First-principles data

- pyrochlore Lu2V2O7 (Fd-3m), u: 2.7, bands: r2scan, kelvin: 600: r2SCAN+DMFT on the frontier bands at 600 K with U = 2.7 eV, paramagnetic persistent local magnetic moment along one axis in the paramagnetic state (frontier-band DMFT) 1 μB